DFT results

[SCAN] BaMgTe2 (space group P4/mmm) (remark: doubtful: the gap is so narrow that the bands may be inverted): mean electron mass = 0.20 m_e